{"compound": "vanadium pentoxide", "space_group": "P-1, #2", "method": "LMBJ", "electron effective mass [mₑ]": 2.14}
{"compound": "RuAuNi4Si6", "space_group": "Pmm2, #25", "method": "SevenNet-l3i5 (machine-learned potential)", "average volume per atom [Å^3/atom]": 12.6}
{"compound": "CaNiO2", "space_group": "P4/mmm, #123", "system": "at 12 GPa", "method": "r2SCAN-L", "mean Fermi velocity ⟨vF⟩ [10⁵ m/s]": 2.216, "largest local spin magnetic moment μ_spin [μ_B]": 0.145}
{"compound": "Mn2FePt2CoAl2", "space_group": "P-4m2", "method": "r2SCAN", "remark": "doubtful: the run may have ended in a false, metastable or unconverged electronic or spin state; without LO-TO splitting", "top zone-centre optical mode [cm-1]": 348}
{"compound": "Sc2In2AlN5", "space_group": "R3m, #160", "system": "at 20 GPa", "method": "SCAN", "electron effective mass [mₑ]": 0.63}
{"compound": "Ti2Cu3", "space_group": "I4/mmm, #139", "system": "(001) plane strained biaxially by +1%", "method": "HSE06", "remark": "doubtful: the k-mesh, or the interpolation on it, may be too coarse", "largest local spin magnetic moment μ_spin [μ_B]": 0.615}
{"compound": "cubic titanium disulfide", "space_group": "Fd-3m, #227", "system": "(110) plane strained biaxially by +1%", "method": "PBEsol", "total energy per atom referenced to zero strain [meV atom⁻¹]": 1.031, "average in-plane normal stress (+ tensile, − compressive) [GPa]": 1.106}
{"compound": "cubic perovskite cesium lead fluoride", "method": "LDA", "electron effective mass [mₑ]": 0.36}